Relaxed structures from a DFT study of a regular Si atom (as a self-trapping site) near the interface of La-doped HfO2/SiO2 on Si(001)

They can include metastable forms and reference structures, such as a clean host or a free molecule. Learned potentials proposed many of the starting structures, and made any amorphous part.

A periodic cell (H4Hf29La4O128Si122), relaxed in r2SCAN:
287
Lattice="10.8885 0 0 0 10.8885 0 -0.2157 0.2866 38.3443" pbc="T T T"
Si 7.338 1.509 0.148
Si 6.432 6.627 0.321
Si 3.558 9.492 0.267
Si 1.633 7.028 0.448
Si 9.238 3.983 0.464
Si 4.301 4.366 0.487
Si 9.922 10.043 0.498
Si 0.666 0.971 0.588
Si 5.532 2.656 1.497
Si 5.324 8.354 1.513
Si 2.502 0.067 1.745
Si 8.012 5.532 1.705
Si -0.008 8.235 1.655
Si 8.25 0.12 1.808
Si 10.759 2.802 1.808
Si 2.778 5.542 1.837
Si 4.034 1.449 2.928
Si 6.727 4.09 3.045
Si 9.446 6.907 2.988
Si 6.73 9.629 2.962
Si 1.319 4.173 3.071
Si 4.086 7.009 3.093
Si 9.45 1.519 3.25
Si 1.266 9.572 3.158
Si 5.372 0.104 4.346
Si 2.71 2.809 4.382
Si 5.411 5.546 4.392
Si 10.819 5.563 4.383
Si 8.097 8.275 4.359
Si 10.834 0.098 4.5
Si 8.066 2.862 4.531
Si 2.681 8.274 4.489
Si 1.354 1.468 5.801
Si 6.696 1.453 5.798
Si 4.027 4.206 5.758
Si 9.485 4.234 5.806
Si 1.29 6.9 5.79
Si 6.785 6.903 5.765
Si 9.439 9.62 5.784
Si 4.052 9.663 5.789
Si 8.098 0.104 7.136
Si -0.029 2.857 7.135
Si 2.666 5.548 7.136
Si 5.418 8.284 7.122
Si 10.831 8.288 7.145
Si 2.71 0.123 7.177
Si 5.37 2.854 7.15
Si 8.144 5.588 7.175
Si 4.037 1.505 8.546
Si 9.473 1.486 8.473
Si 1.326 4.205 8.521
Si 6.761 4.211 8.506
Si 4.041 6.928 8.477
Si 9.497 6.952 8.541
Si 1.324 9.644 8.513
Si 6.76 9.649 8.517
Si -0.018 0.174 9.842
Si 5.437 0.16 9.881
Si 8.104 2.822 9.861
Si 2.67 2.856 9.905
Si -0.011 5.59 9.877
Si 5.401 5.588 9.858
Si 2.702 8.277 9.871
Si 8.124 8.312 9.887
Si 4.059 4.217 11.232
Si 9.502 4.186 11.161
Si 6.754 6.944 11.239
Si 4.072 9.681 11.199
Si 9.49 9.735 11.181
Si 1.313 1.511 11.284
Si 6.748 1.518 11.32
Si 1.37 6.913 11.274
Si 8.119 5.491 12.5
Si -0.013 8.39 12.484
Si 2.756 0.155 12.585
Si 8.188 0.182 12.635
Si 10.816 2.906 12.626
Si 5.423 8.363 12.594
Si 5.341 2.894 12.696
Si 2.734 5.503 12.662
Si 9.503 6.935 13.677
Si 4.096 6.957 13.938
Si 1.344 9.725 13.888
Si 6.788 4.24 14.017
Si 6.814 9.724 13.978
Si 3.955 1.536 14.122
Si 9.491 1.58 14.062
Si 1.353 4.121 14.085
Si 0.21 5.919 15.029
Si 8.032 8.041 15.084
Si 0.381 0.546 15.163
Si 2.478 8.119 15.161
Si 5.668 0.43 15.306
Si 5.729 5.914 15.276
Si 2.042 2.26 15.513
Si 7.885 2.698 15.455
O 1.295 7.043 15.554
O 6.91 7.003 15.693
O 6.762 1.55 15.848
O 9.071 8.53 16.266
O 10.336 5.472 16.434
H 5.16 5.372 16.536
O 3.143 8.671 16.546
H -0.019 10.94 16.497
O 5.003 10.602 16.605
O 8.421 3.396 16.872
O 2.095 2.439 17.184
Si 3.799 9.88 17.398
O 2.633 10.903 17.779
Si -0.102 5.831 17.913
Si 9.118 8.457 17.869
O 1.497 5.766 18.119
Si 1.975 1.346 18.437
Si 8.377 4.021 18.359
O 10.142 7.242 18.424
O 7.649 8.06 18.363
O 9.59 9.868 18.435
O 7.609 5.424 18.459
O 0.399 0.996 18.736
O 4.458 9.292 18.738
O 10.066 4.525 18.823
O 5.43 6.85 19.023
Si 7.044 6.792 19.184
O 7.831 2.926 19.376
Si 2.287 5.916 19.55
Si 10.361 10.805 19.527
Si 4.473 7.985 19.696
O 2.673 1.739 19.834
O 3.409 4.798 19.757
O 2.962 7.361 19.77
O 5.934 1.032 20.12
O 0.407 9.694 20.299
O 9.341 0.598 20.545
Si 6.699 2.411 20.469
O 0.945 5.723 20.515
O 5.65 3.639 20.584
Si 10.732 4.473 20.553
O 7.501 6.973 20.694
O 0.531 3.125 20.923
O 5.211 8.61 21.006
O 2.971 9.942 21.001
Si 4.366 4.503 21.075
O 9.486 5.086 21.286
Hf 4.791 10.758 21.3
La 9.989 7.51 21.496
Si 1.48 9.881 21.553
Hf 2.148 2.195 21.79
O 4.915 5.841 21.776
O 8.476 9.209 21.759
O 7.503 2.198 21.867
O 3.386 3.759 22.12
Hf 8.318 0.273 22.242
O 1.125 0.401 22.304
Hf 6.813 8.188 22.344
O 1.103 8.609 22.446
O 3.864 1.138 22.493
O 6.276 10.37 22.629
La 8.121 4.315 23.105
O 7.851 6.688 23.19
O 2.679 6.76 23.526
O 9.592 0.432 23.652
O 10.108 3.558 23.746
Hf 4.501 6.174 23.753
O 10.263 7.33 23.759
O 1.872 2.183 23.922
O 5.364 7.918 23.854
O 5.999 4.693 24.236
Hf 1.219 7.741 24.386
O 7.609 9.017 24.392
Hf 0.479 0.747 24.498
O 5.66 1.903 24.476
Hf 3.744 1.488 24.606
O 4.016 10.431 24.887
Hf 8.684 7.421 24.997
O 1.266 9.815 24.972
O 0.91 5.732 25.241
Hf 5.865 9.651 25.176
Hf 10.683 4.071 25.494
O 8.977 5.383 25.518
Hf 5.966 3.429 25.743
O 4.162 5.837 25.765
O 10.475 1.896 25.904
O 2.26 0.894 26.292
O 4.134 2.761 26.319
O 7.788 2.913 26.32
O 2.201 7.769 26.252
O 9.856 8.339 26.329
Hf 2.777 9.709 26.528
O 4.805 8.591 26.556
O 6.567 10.811 26.631
Hf 2.319 5.746 26.715
O 7.413 7.259 26.802
O 1.565 3.787 26.883
O 6.285 4.911 27.256
Hf 5.354 6.75 27.272
Hf 9.134 1.849 27.459
O 9.863 3.977 27.495
Hf 8.253 5.308 27.485
O 9.591 10.78 27.836
Hf 3.125 1.96 27.867
Hf 8.947 8.665 28.035
O 3.983 10.781 27.959
O 3.773 5.803 28.23
O 1.037 6.025 28.325
O 1.603 9.529 28.346
Hf 6.065 0.228 28.512
O 9.181 6.662 28.701
O 10.686 2.026 28.848
Hf 0.623 3.964 28.795
O 7.504 1.689 28.904
O 7.323 9.494 29.005
O 4.935 2.028 29.051
O 2.454 3.32 29.264
O 5.708 7.13 29.254
Hf 0.24 10.933 29.269
O 7.99 4.509 29.385
O 2.162 0.833 29.526
O 10.259 9.03 29.545
Hf 1.073 7.61 29.659
O 3.132 7.928 29.688
Hf 3.17 9.945 29.912
Hf 6.631 3.204 30.11
O 5.176 10.115 30.149
Hf 4.065 6.083 30.174
O 5.057 4.362 30.494
O -0.102 4.547 30.645
Hf 6.384 8.523 30.602
O 2.092 5.77 30.804
Hf 9.023 5.798 30.758
O 8.021 7.508 30.896
O 10.659 7.033 31.013
O 1.452 9.168 31.135
La 3.516 2.253 31.171
O -0.14 0.443 31.263
O 6.063 1.941 31.644
O 4.997 7.376 31.709
O 1.133 2.841 31.787
O 7.804 4.223 31.824
Si 1.287 4.631 31.773
O 3.273 10.823 31.819
La 9.681 8.823 32.038
Si -0.002 1.741 32.23
O 9.388 2.297 32.309
O 2.912 4.287 32.482
O 7.2 9.518 32.455
O 9.216 6.513 32.946
Hf 2.216 9.645 33.026
Si 8.426 3.357 33.054
O 0.619 5.181 33.134
Si 5.979 1.919 33.267
Si 4.555 7.39 33.286
O 3.024 7.886 33.356
O 4.758 2.987 33.592
O 0.471 1.306 33.741
Si 3.923 4.413 33.739
O 4.745 5.822 33.732
O 5.721 0.412 33.796
O 7.32 2.531 33.903
Si 10.11 5.565 33.864
O 0.248 9.681 33.874
Si 6.424 9.808 33.858
O 9.271 4.195 34.129
O 5.436 8.516 34.07
O 2.991 10.641 34.578
Si 0.001 11.029 34.791
O 3.172 4.406 35.141
O 7.327 9.85 35.228
O 9.378 0.475 35.272
O 10.501 6.153 35.315
Si 2.581 0.371 35.986
O 2.7 1.99 36.029
O 0.964 10.943 36.095
Si 8.189 10.78 36.242
Si 2.475 3.556 36.306
O 0.932 4.053 36.384
Si 0.083 5.413 36.665
O 7.222 0.969 37.034
O 3.467 10.618 37.201
H 6.86 7.432 37.432
O 8.986 9.935 37.389
O 9.671 5.018 37.524
O 0.946 6.502 37.473
H 0.787 1.81 37.614
O 3.202 3.936 37.683
O 8.025 3.122 38.198
O 5.101 5.78 38.193
O 2.417 8.482 38.233
